Relaxed structures from a DFT study of Au on In's site in In2O3 (Ia-3)

They can include metastable forms and reference structures, such as a clean host or a free molecule. Learned potentials proposed many of the starting structures, and made any amorphous part.

A periodic cell (AuIn63O96), relaxed in HSE06:
160
Lattice="0 -10.157 -10.157 0 -10.157 10.157 -10.157 0 10.157" pbc="T T T"
In -2.186 -10.161 -7.616
In 0 -7.618 -7.27
O -0.959 -11.594 -6.413
O -1.416 -8.812 -6.048
In -2.546 -12.348 -5.068
In -5.067 -10.156 -5.076
O -1.436 -13.853 -4.054
O -3.652 -8.806 -4.102
O -4.103 -11.57 -3.718
O -1.337 -11.1 -3.651
O -0.982 -6.501 -3.735
In -0.007 -12.692 -2.882
In -2.211 -5.073 -2.558
In -2.196 -15.233 -2.523
In -2.884 -10.151 -2.533
In 0 -17.775 -2.173
In -5.078 -12.696 -2.19
In 0 -7.618 -2.198
O -3.734 -14.258 -1.408
O -6.423 -11.134 -1.408
O -1.347 -9.177 -1.394
O -4.121 -8.732 -1.351
O -0.983 -3.655 -1.36
O -0.965 -13.804 -1.319
O -3.655 -11.495 -0.959
O -1.428 -6.415 -0.986
O -1.423 -16.574 -0.943
In -0.003 -15.225 0.014
In -2.536 -13.029 0.008
In -7.62 -12.364 0.009
In -10.154 -10.167 0.014
In -5.078 -10.156 0.003
In -2.575 -7.93 -0.025
In -0.023 -5.07 -0.021
In -2.544 -2.881 -0.006
O -3.662 -16.58 0.971
O -1.413 -11.462 0.968
O -6.494 -8.813 0.971
O -3.678 -6.407 0.958
O -1.421 -1.353 0.978
O -4.11 -13.814 1.348
O -6.047 -11.579 1.348
O -0.963 -8.686 1.326
O -4.119 -3.648 1.336
O -0.963 -18.901 1.352
O -1.345 -14.234 1.438
O -8.812 -11.158 1.438
O -3.714 -9.17 1.413
O -6.437 -6.043 1.398
O -1.352 -4.116 1.399
In -5.093 -7.611 2.188
In -0.012 -2.564 2.201
In -2.882 -15.226 2.541
In -7.275 -10.166 2.541
In -2.182 -10.138 2.535
In -2.931 -5.045 2.544
Au 0 -7.618 2.684
In -5.078 -12.696 2.886
In -5.078 -2.539 2.896
O -6.436 -14.288 3.648
O -3.721 -11.104 3.648
O -4.099 -16.643 3.726
O -1.345 -16.202 3.657
O -9.175 -13.849 3.731
O -0.982 -11.544 3.73
O -8.812 -9.19 3.658
O -6.057 -8.75 3.727
O -4.168 -6.502 3.724
O -6.444 -4.124 3.662
O -3.713 -0.955 3.661
O -1.538 -5.791 3.848
O -1.232 -8.676 3.973
O -3.67 -13.877 4.11
O -6.487 -11.515 4.109
O -8.741 -6.424 4.109
O -3.714 -3.696 4.129
In -2.544 -17.431 5.072
In -5.093 -15.246 5.065
In -0.002 -15.235 5.077
In -7.621 -13.049 5.072
In -2.536 -12.343 5.072
In -10.155 -10.158 5.077
In -5.064 -10.147 5.065
In -7.613 -7.961 5.072
In -2.511 -7.216 5.054
In -5.089 -5.079 5.081
In -0.044 -5.07 5.083
In -7.611 -2.888 5.089
O -6.567 -16.587 5.987
O -1.426 -13.886 6.041
O -8.731 -11.506 6.041
O -3.59 -8.806 5.987
O -6.505 -6.43 6.055
O -6.054 -13.827 6.414
O -4.103 -11.566 6.414
O -9.175 -8.735 6.422
O -6.054 -3.666 6.44
O -6.417 -19.351 6.507
O -3.762 -16.207 6.491
O -8.825 -14.279 6.478
O -1.332 -11.114 6.478
O -6.395 -9.186 6.492
O -0.962 -6.491 6.467
O -3.74 -6.042 6.507
O -8.82 -4.137 6.506
In -5.102 -17.782 7.251
In -5.055 -7.611 7.251
In -7.29 -15.245 7.602
In -7.946 -10.162 7.599
In -2.867 -10.148 7.602
In -7.273 -5.085 7.624
In -5.078 -12.696 7.946
O -8.815 -16.199 8.75
O -3.742 -14.262 8.726
O -6.415 -11.13 8.726
O -6.059 -16.654 8.782
O -9.174 -11.581 8.796
O -1.342 -9.193 8.75
O -4.098 -8.739 8.782
O -6.036 -6.504 8.806
O -8.81 -6.059 8.762
O -9.192 -1.431 8.837
O -8.734 -18.975 9.214
O -6.507 -13.891 9.169
O -3.65 -11.502 9.169
O -8.729 -8.82 9.171
O -6.502 -3.741 9.198
In -5.093 -15.229 10.141
In -10.134 -10.165 10.136
In -5.064 -10.163 10.141
In -7.582 -7.306 10.132
In -7.622 -17.426 10.157
In -7.612 -12.355 10.151
In -2.534 -7.967 10.157
In -5.079 -5.079 10.16
O -8.736 -13.883 11.135
O -6.478 -8.829 11.115
O -8.744 -3.773 11.125
O -9.195 -16.649 11.508
O -6.037 -11.588 11.493
O -9.193 -6.55 11.483
O -8.805 -11.12 11.555
O -3.719 -9.193 11.555
O -6.443 -6.065 11.569
In -5.064 -7.625 12.345
In -10.145 -12.672 12.358
In -7.97 -15.232 12.698
In -7.226 -10.191 12.701
In -7.975 -5.097 12.692
O -9.198 -13.798 13.901
O -5.989 -8.734 13.881
O -8.619 -9.445 14.005
O -8.925 -6.56 14.129
O -6.443 -11.54 14.286
In -10.113 -10.166 15.24
In -7.646 -8.02 15.211
O -8.72 -11.54 16.26
O -9.195 -8.745 16.624
In -10.15 -12.701 17.432
In -7.961 -10.16 17.791

A periodic cell (AuIn63O96, charge +1, net moment 1 μB), relaxed in HSE06:
160
Lattice="0 -10.157 -10.157 0 -10.157 10.157 -10.157 0 10.157" pbc="T T T"
In -2.198 -10.156 -7.613
In -0.005 -7.614 -7.272
O -0.972 -11.578 -6.421
O -1.421 -8.809 -6.048
In -2.535 -12.355 -5.075
In -5.073 -10.157 -5.069
In 0 -10.157 -5.078
O -1.413 -13.902 -4.116
O -3.655 -8.81 -4.107
O -4.103 -11.578 -3.734
O -1.341 -11.131 -3.653
O -0.963 -6.474 -3.734
In -2.197 -15.23 -2.539
In -2.878 -10.158 -2.535
In -2.196 -5.075 -2.532
In -0.009 -17.76 -2.166
In -5.079 -12.693 -2.199
O -3.738 -14.264 -1.427
O -6.43 -11.125 -1.424
O -1.341 -9.18 -1.409
O -0.969 -13.818 -1.35
O -4.101 -8.737 -1.339
O -0.972 -3.644 -1.341
O -1.427 -16.583 -0.967
O -3.663 -11.5 -0.969
O -1.418 -6.42 -0.967
In 0 -15.235 0
In -2.543 -13.047 -0.01
In -7.62 -12.353 -0.004
In -5.078 -10.157 0
In -2.537 -7.961 0.004
In -5.075 -5.079 0.005
In 0 -5.078 0
In -2.542 -2.884 0.009
In -0.008 -0.003 0.008
O -1.409 -11.508 0.946
O -3.668 -16.583 0.969
O -6.494 -8.813 0.97
O -3.656 -6.427 0.977
O -1.421 -1.349 0.976
O -0.981 -18.892 1.341
O -4.112 -13.817 1.338
O -6.056 -11.577 1.339
O -4.101 -3.663 1.347
O -1.348 -14.271 1.412
O -8.816 -11.134 1.409
O -3.727 -9.189 1.424
O -0.972 -8.749 1.382
O -6.419 -6.05 1.427
O -1.341 -4.122 1.433
In -5.078 -7.621 2.199
In -0.002 -2.546 2.2
In -2.892 -15.244 2.529
In -7.278 -10.156 2.535
In -2.2 -10.193 2.51
In -2.881 -5.094 2.544
In -5.095 -12.704 2.872
In -5.067 -2.547 2.885
O -3.749 -11.126 3.646
O -4.12 -16.67 3.735
O -1.352 -16.196 3.661
O -6.431 -14.27 3.659
O -9.194 -13.84 3.734
O -1.024 -11.626 3.686
O -8.816 -9.183 3.653
O -6.054 -8.736 3.734
O -4.096 -6.514 3.746
O -1.348 -6.119 3.666
O -6.42 -4.107 3.652
O -3.742 -0.97 3.662
O -3.669 -13.902 4.095
O -6.502 -11.504 4.107
O -8.744 -6.412 4.116
O -3.649 -3.744 4.109
O -1.325 -8.91 4.183
In -2.561 -12.364 5.044
In -7.624 -2.88 5.05
In -2.538 -17.426 5.078
In -5.078 -15.235 5.079
In -0.008 -15.219 5.073
In -7.619 -13.045 5.079
In -5.084 -10.157 5.069
Au 0 -10.157 5.079
In -7.622 -7.959 5.075
In -2.533 -7.277 5.107
In -5.078 -5.078 5.079
O -8.736 -11.505 6.048
O -3.653 -8.81 6.033
O -6.508 -6.413 6.048
O -6.488 -16.569 6.062
O -1.427 -13.854 6.062
O -6.037 -13.801 6.422
O -4.054 -11.568 6.426
O -1.285 -11.045 6.371
O -9.185 -8.736 6.421
O -0.968 -6.506 6.428
O -6.061 -3.643 6.411
O -6.408 -19.345 6.512
O -3.726 -16.2 6.498
O -8.805 -14.275 6.496
O -6.415 -9.187 6.495
O -3.737 -6.05 6.505
O -8.809 -4.038 6.491
In -5.062 -17.767 7.285
In -10.151 -12.7 7.272
In -0.013 -12.69 7.271
In -5.09 -7.61 7.272
In -7.265 -15.227 7.628
In -7.959 -10.158 7.613
In -2.887 -10.127 7.607
In -7.276 -5.063 7.613
In -5.064 -12.693 7.962
In -10.155 -7.611 7.957
O -8.809 -16.2 8.745
O -3.731 -14.262 8.742
O -6.411 -11.125 8.733
O -1.346 -9.202 8.724
O -8.815 -6.035 8.724
O -6.045 -16.654 8.819
O -9.176 -11.579 8.816
O -4.111 -8.729 8.807
O -6.056 -6.494 8.81
O -9.185 -1.408 8.775
O -8.748 -18.963 9.211
O -6.489 -13.888 9.188
O -3.642 -11.491 9.176
O -8.736 -8.808 9.182
O -6.501 -3.73 9.18
In -10.149 -10.154 10.149
In -7.615 -7.273 10.148
In -7.614 -17.424 10.167
In -7.608 -12.35 10.152
In -5.078 -10.157 10.157
In -2.549 -7.964 10.162
In -5.082 -5.078 10.152
O -8.73 -13.888 11.124
O -6.515 -8.823 11.138
O -8.739 -3.736 11.124
O -9.188 -16.652 11.507
O -6.046 -11.585 11.507
O -9.185 -6.513 11.498
O -8.811 -11.112 11.59
O -3.746 -9.189 11.581
O -6.426 -6.052 11.572
In -10.148 -12.711 12.323
In -5.093 -7.621 12.352
In -7.96 -15.241 12.696
In -7.27 -10.187 12.707
In -7.961 -5.082 12.689
In -10.144 -7.624 13.043
O -9.189 -13.808 13.886
O -8.872 -9.269 13.943
O -6.103 -8.746 13.888
O -6.503 -11.504 14.281
O -8.73 -6.46 14.252
In -10.149 -5.094 15.241
In -7.596 -7.95 15.27
O -8.832 -11.404 16.131
O -9.133 -8.688 16.628
In -7.957 -10.121 17.804

A periodic cell (AuIn63O96, charge +2), relaxed in HSE06:
160
Lattice="0 -10.157 -10.157 0 -10.157 10.157 -10.157 0 10.157" pbc="T T T"
In -2.198 -10.162 -7.614
In -0.004 -7.621 -7.276
O -0.971 -11.582 -6.423
O -1.425 -8.813 -6.049
In -2.536 -12.355 -5.074
In 0 -10.157 -5.078
O -1.415 -13.902 -4.106
O -3.685 -8.811 -4.107
O -4.109 -11.575 -3.727
O -1.344 -11.128 -3.654
O -0.971 -6.472 -3.733
In -2.196 -15.22 -2.527
In -2.881 -10.159 -2.532
In -2.204 -5.082 -2.53
In -0.043 -17.771 -2.173
In -5.068 -12.702 -2.193
O -3.734 -14.259 -1.414
O -6.422 -11.135 -1.426
O -1.346 -9.186 -1.393
O -0.968 -13.808 -1.334
O -4.111 -8.739 -1.345
O -0.978 -3.653 -1.344
O -1.434 -16.581 -0.964
O -3.646 -11.498 -0.953
O -1.418 -6.424 -0.968
In 0 -15.235 0
In -2.537 -13.041 0.013
In -7.608 -12.361 0.004
In -5.078 -10.157 0
In -2.548 -7.953 -0.004
In -5.079 -5.078 0.001
In 0 -5.079 0
In -2.545 -2.886 0.01
O -3.664 -16.58 0.976
O -1.402 -11.51 1.034
O -6.511 -8.816 0.954
O -3.661 -6.424 0.974
O -1.418 -1.352 0.97
O -0.972 -18.899 1.334
O -4.104 -13.818 1.346
O -6.046 -11.575 1.345
O -4.102 -3.664 1.345
O -1.333 -14.255 1.435
O -8.811 -11.128 1.393
O -3.735 -9.179 1.426
O -0.976 -8.736 1.395
O -6.423 -6.055 1.414
O -1.341 -4.125 1.433
In -5.089 -7.612 2.193
In -0.002 -2.546 2.198
In -2.886 -15.246 2.534
In -7.276 -10.155 2.532
In -2.2 -10.148 2.516
In -2.884 -5.091 2.541
In -5.082 -12.706 2.875
In -5.063 -2.551 2.883
O -6.424 -4.115 3.644
O -4.125 -16.668 3.738
O -1.352 -16.205 3.661
O -6.424 -14.268 3.66
O -9.186 -13.843 3.733
O -3.683 -11.133 3.657
O -8.813 -9.186 3.654
O -6.048 -8.739 3.727
O -4.097 -6.513 3.745
O -1.353 -6.113 3.677
O -3.745 -0.972 3.664
O -0.86 -11.451 3.809
O -3.653 -13.892 4.1
O -6.471 -11.503 4.107
O -8.742 -6.412 4.106
O -3.651 -3.744 4.111
O -1.294 -8.887 4.218
In -7.614 -2.906 5.036
In -2.546 -17.433 5.077
In -10.147 -15.238 5.088
In -5.078 -15.235 5.079
In -0.01 -15.233 5.069
In -7.611 -13.038 5.08
In -2.563 -12.357 5.07
Au 0 -10.157 5.079
In -5.076 -10.147 5.069
In -7.621 -7.959 5.074
In -2.542 -7.251 5.121
In -5.078 -5.078 5.079
In -5.081 -0.01 5.088
O -8.732 -11.501 6.049
O -3.648 -8.804 6.03
O -6.506 -6.413 6.046
O -6.504 -16.579 6.057
O -1.421 -13.84 6.055
O -6.032 -13.803 6.419
O -4.044 -11.559 6.431
O -1.27 -11.017 6.373
O -9.186 -8.732 6.423
O -0.952 -6.51 6.432
O -6.059 -3.644 6.412
O -6.473 -19.338 6.5
O -3.733 -16.203 6.497
O -8.805 -14.266 6.496
O -6.412 -9.185 6.493
O -3.733 -6.042 6.513
O -8.804 -4.044 6.481
In -5.075 -17.765 7.283
In -10.152 -12.693 7.276
In -0.009 -12.72 7.279
In -5.094 -7.606 7.274
In -7.271 -15.225 7.624
In -7.959 -10.152 7.614
In -2.906 -10.114 7.621
In -7.273 -5.066 7.616
In -5.066 -12.694 7.963
In -10.155 -7.611 7.96
O -8.824 -16.216 8.723
O -3.733 -14.261 8.74
O -6.413 -11.124 8.73
O -1.353 -9.205 8.726
O -8.816 -6.032 8.724
O -6.053 -16.653 8.811
O -9.185 -11.572 8.824
O -4.115 -8.722 8.811
O -6.055 -6.493 8.812
O -9.181 -1.421 8.762
O -8.755 -18.961 9.123
O -6.493 -13.891 9.181
O -3.644 -11.49 9.176
O -8.739 -8.805 9.187
O -6.496 -3.733 9.183
In -7.62 -17.43 10.144
In -7.605 -12.353 10.141
In -7.612 -7.271 10.147
In -5.078 -10.157 10.157
In -0.01 -10.167 10.155
In -10.147 -10.147 10.159
In -2.551 -7.961 10.173
In -5.078 -5.079 10.156
O -8.723 -13.89 11.121
O -6.513 -8.824 11.138
O -8.739 -3.733 11.125
O -9.189 -16.663 11.491
O -6.042 -11.592 11.503
O -9.179 -6.504 11.501
O -8.803 -11.109 11.588
O -3.744 -9.19 11.584
O -6.424 -6.053 11.574
In -10.114 -12.699 12.33
In -5.091 -7.62 12.351
In -7.961 -15.251 12.684
In -7.251 -10.2 12.693
In -7.953 -5.075 12.687
In -10.148 -7.594 13.035
O -9.205 -13.804 13.882
O -8.887 -9.297 13.942
O -6.113 -8.755 13.883
O -6.509 -11.51 14.284
O -8.736 -6.474 14.259
In -7.594 -7.957 15.244
O -8.862 -11.427 16.096
O -9.296 -8.862 16.506
In -7.957 -10.166 17.798

A periodic cell (AuIn63O96, charge +1, net moment 1 μB), relaxed in HSE06:
160
Lattice="0 -10.157 -10.157 0 -10.157 10.157 -10.157 0 10.157" pbc="T T T"
In -2.198 -10.16 -7.614
In 0.001 -7.622 -7.278
O -0.973 -11.583 -6.42
O -1.421 -8.814 -6.051
In -2.543 -12.35 -5.074
In 0 -10.157 -5.079
O -1.422 -13.894 -4.098
O -3.683 -8.812 -4.116
O -4.118 -11.575 -3.728
O -1.348 -11.127 -3.658
O -0.977 -6.488 -3.739
In -0.001 -12.692 -2.881
In -2.194 -15.231 -2.53
In -2.888 -10.157 -2.541
In -2.197 -5.075 -2.542
In -0.03 -17.786 -2.192
In -5.07 -12.707 -2.187
O -3.731 -14.266 -1.411
O -6.412 -11.141 -1.41
O -1.347 -9.185 -1.424
O -4.114 -8.737 -1.353
O -0.968 -3.655 -1.352
O -0.968 -13.811 -1.333
O -1.428 -16.585 -0.968
O -3.644 -11.5 -0.959
O -1.42 -6.418 -0.978
In 0 -15.236 -0.001
In -2.536 -13.041 0.014
In -7.61 -12.364 0.016
In -5.078 -10.157 -0.001
In 0 -10.148 -0.006
In -2.547 -7.951 -0.017
In 0 -5.079 -0.001
In -2.536 -2.88 -0.001
In 0 -0.009 0.005
O -3.662 -16.583 0.976
O -1.411 -11.505 1.024
O -6.513 -8.814 0.958
O -3.66 -6.417 0.966
O -1.421 -1.345 0.975
O -0.97 -18.897 1.336
O -4.105 -13.821 1.347
O -0.969 -8.724 1.329
O -4.107 -3.652 1.34
O -1.334 -14.255 1.436
O -6.043 -11.577 1.351
O -8.81 -11.129 1.422
O -3.745 -9.173 1.409
O -6.426 -6.048 1.41
O -1.344 -4.109 1.415
In -5.087 -7.608 2.186
In -0.001 -2.544 2.199
In -2.884 -15.245 2.536
In -7.269 -10.157 2.539
In -2.207 -10.123 2.516
In -2.89 -5.069 2.535
In -5.075 -12.704 2.882
In -0.035 -7.588 2.877
In -5.073 -2.539 2.881
O -4.122 -16.668 3.736
O -1.349 -16.211 3.657
O -6.42 -14.269 3.66
O -9.18 -13.826 3.737
O -3.697 -11.14 3.651
O -8.809 -9.187 3.657
O -6.039 -8.739 3.726
O -4.114 -6.49 3.73
O -1.351 -6.024 3.669
O -6.426 -4.112 3.65
O -3.745 -0.962 3.665
O -0.888 -11.45 3.793
O -3.644 -13.894 4.106
O -6.474 -11.502 4.115
O -1.469 -8.764 4.054
O -8.735 -6.42 4.097
O -3.662 -3.729 4.109
In -2.545 -17.435 5.075
In -10.154 -15.228 5.086
In -5.078 -15.236 5.078
In -0.003 -15.243 5.07
In -7.611 -13.036 5.08
In -2.533 -12.35 5.065
In -5.063 -10.152 5.07
Au 0 -10.157 5.078
In -7.614 -7.964 5.072
In -2.554 -7.245 5.087
In -5.078 -5.079 5.078
In -7.603 -2.912 5.068
O -6.513 -16.577 6.05
O -8.736 -11.5 6.049
O -3.651 -8.808 6.046
O -6.495 -6.429 6.046
O -1.408 -13.854 6.05
O -6.035 -13.803 6.419
O -4.039 -11.569 6.426
O -1.247 -11.053 6.403
O -9.183 -8.732 6.419
O -0.955 -6.512 6.424
O -6.043 -3.667 6.426
O -6.46 -19.331 6.505
O -3.736 -16.202 6.496
O -8.808 -14.26 6.499
O -6.412 -9.195 6.491
O -3.731 -6.045 6.505
O -8.806 -4.133 6.486
In -5.082 -17.767 7.274
In -5.084 -7.618 7.274
In -7.273 -15.227 7.62
In -7.959 -10.154 7.612
In -2.88 -10.128 7.611
In -7.267 -5.088 7.621
In -5.063 -12.691 7.959
In -10.156 -7.613 7.956
O -8.823 -16.217 8.719
O -3.73 -14.258 8.734
O -6.413 -11.126 8.727
O -1.347 -9.203 8.731
O -8.813 -6.048 8.74
O -6.052 -16.65 8.808
O -9.187 -11.574 8.819
O -4.107 -8.731 8.815
O -6.05 -6.505 8.816
O -9.187 -1.433 8.827
O -8.746 -18.966 9.132
O -6.494 -13.888 9.179
O -3.643 -11.49 9.174
O -8.736 -8.812 9.181
O -6.497 -3.741 9.19
In -7.621 -17.43 10.142
In -7.61 -12.35 10.145
In -5.078 -15.23 10.153
In -5.078 -10.157 10.156
In -2.547 -7.964 10.168
In -7.62 -7.277 10.157
In -5.078 -5.084 10.159
O -8.729 -13.886 11.124
O -6.514 -8.824 11.139
O -8.737 -3.739 11.134
O -9.189 -16.66 11.489
O -6.049 -11.583 11.498
O -9.188 -6.502 11.508
O -8.81 -11.112 11.581
O -3.744 -9.188 11.585
O -6.427 -6.056 11.578
In -10.127 -12.686 12.348
In -5.094 -7.623 12.354
In -7.963 -15.241 12.686
In -7.277 -10.186 12.702
In -7.96 -5.082 12.698
O -9.202 -13.803 13.889
O -8.91 -9.261 13.91
O -6.118 -8.745 13.886
O -6.506 -11.506 14.266
O -8.749 -6.46 14.262
In -5.094 -10.163 15.243
In -7.624 -7.964 15.247
O -8.688 -11.55 16.259
O -9.269 -8.864 16.52
In -10.121 -12.726 17.435
In -7.95 -10.191 17.796

A periodic cell (AuIn63O96, charge +1, net moment 1 μB), relaxed in HSE06:
160
Lattice="0 -10.157 -10.157 0 -10.157 10.157 -10.157 0 10.157" pbc="T T T"
In -2.189 -10.159 -7.62
In 0 -7.618 -7.275
O -0.965 -11.588 -6.415
O -1.418 -8.814 -6.05
In -2.546 -12.343 -5.075
In -5.069 -10.161 -5.077
In 0.001 -10.154 -5.078
In -0.001 -5.082 -5.078
O -1.436 -13.877 -4.093
O -3.654 -8.813 -4.104
O -4.104 -11.576 -3.727
O -0.977 -6.502 -3.723
O -1.34 -11.11 -3.646
In -0.005 -12.689 -2.882
In -2.207 -5.076 -2.551
In -2.201 -15.23 -2.523
In -2.882 -10.154 -2.527
In 0 -17.775 -2.193
In -5.079 -12.697 -2.192
In 0 -7.618 -2.184
O -3.737 -14.259 -1.414
O -6.42 -11.134 -1.414
O -1.347 -9.181 -1.358
O -0.981 -3.659 -1.354
O -0.97 -13.805 -1.337
O -4.115 -8.733 -1.349
O -1.422 -16.575 -0.966
O -3.655 -11.496 -0.962
O -1.423 -6.421 -0.965
In -0.001 -15.229 0.003
In -2.538 -13.031 0.005
In -7.619 -12.362 0.005
In -5.079 -10.157 0.001
In -2.572 -7.936 -0.012
In -0.028 -5.07 -0.004
In -2.546 -2.877 -0.012
O -3.664 -16.58 0.969
O -1.41 -11.464 0.97
O -6.493 -8.813 0.969
O -3.683 -6.412 0.958
O -1.42 -1.35 0.973
O -0.964 -18.898 1.343
O -4.11 -13.815 1.346
O -6.047 -11.578 1.346
O -4.122 -3.648 1.328
O -1.345 -14.239 1.427
O -8.812 -11.154 1.427
O -3.707 -9.172 1.414
O -0.952 -8.677 1.418
O -6.432 -6.046 1.405
O -1.355 -4.111 1.409
In -5.092 -7.612 2.192
In -0.012 -2.551 2.199
In -2.882 -15.231 2.539
In -7.275 -10.162 2.539
In -2.191 -10.16 2.534
In -2.93 -5.054 2.513
Au -0.001 -7.617 2.815
In -5.078 -12.696 2.882
In -5.078 -2.54 2.886
O -4.106 -16.652 3.729
O -1.347 -16.204 3.66
O -6.437 -14.283 3.653
O -9.185 -13.855 3.732
O -0.972 -11.538 3.731
O -3.72 -11.109 3.653
O -8.81 -9.188 3.66
O -6.05 -8.74 3.729
O -4.119 -6.496 3.728
O -1.41 -5.953 3.677
O -6.428 -4.114 3.656
O -3.728 -0.965 3.656
O -1.246 -8.687 4.046
O -3.668 -13.881 4.105
O -6.489 -11.512 4.105
O -8.739 -6.422 4.107
O -3.672 -3.726 4.109
In -2.541 -17.433 5.075
In -5.084 -15.241 5.069
In -7.617 -13.042 5.077
In -2.54 -12.35 5.077
In -5.073 -10.152 5.069
In -7.616 -7.96 5.075
In -2.535 -7.233 5.074
In -5.088 -5.075 5.08
In -0.035 -5.059 5.092
In -7.611 -2.893 5.082
O -6.553 -16.58 5.995
O -1.422 -13.888 6.043
O -8.735 -11.505 6.042
O -3.604 -8.813 5.996
O -6.502 -6.424 6.053
O -6.053 -13.824 6.413
O -4.104 -11.569 6.413
O -9.18 -8.735 6.434
O -0.975 -6.489 6.427
O -6.053 -3.661 6.431
O -6.42 -19.351 6.499
O -3.754 -16.21 6.492
O -8.824 -14.273 6.483
O -1.333 -11.12 6.482
O -6.403 -9.184 6.493
O -3.737 -6.043 6.498
O -8.816 -4.127 6.511
In -5.09 -17.779 7.258
In -5.067 -7.614 7.259
In -7.286 -15.242 7.605
In -7.95 -10.16 7.606
In -2.87 -10.152 7.605
In -7.275 -5.083 7.63
In -5.078 -12.697 7.945
O -8.82 -16.206 8.734
O -3.741 -14.264 8.726
O -6.416 -11.129 8.726
O -1.337 -9.187 8.734
O -6.061 -16.657 8.785
O -9.176 -11.577 8.803
O -4.096 -8.736 8.785
O -6.042 -6.503 8.808
O -8.81 -6.056 8.799
O -9.187 -1.431 8.821
O -8.735 -18.975 9.191
O -6.508 -13.893 9.167
O -3.649 -11.5 9.167
O -8.734 -8.815 9.192
O -6.502 -3.74 9.195
In -5.097 -15.23 10.137
In -7.611 -12.359 10.146
In -5.06 -10.163 10.137
In -7.585 -7.301 10.146
In -7.623 -17.43 10.153
In -10.129 -10.166 10.153
In -2.534 -7.963 10.153
In -5.078 -5.079 10.158
In -10.155 -0.007 10.161
O -8.736 -13.886 11.13
O -6.474 -8.824 11.116
O -8.747 -3.772 11.128
O -9.192 -16.652 11.5
O -6.035 -11.588 11.485
O -8.802 -11.126 11.565
O -3.725 -9.19 11.562
O -9.205 -6.559 11.575
O -6.45 -6.064 11.571
In -5.065 -7.624 12.348
In -10.145 -12.685 12.356
In -7.968 -15.234 12.694
In -7.227 -10.182 12.671
In -7.966 -5.075 12.691
O -8.745 -9.284 13.836
O -9.192 -13.804 13.899
O -6.036 -8.74 13.885
O -8.913 -6.548 14.203
O -6.484 -11.512 14.266
In -10.12 -10.178 15.248
In -7.622 -8.005 15.23
O -8.72 -11.517 16.222
O -9.182 -8.747 16.585
In -10.152 -12.704 17.432
In -7.956 -10.163 17.791
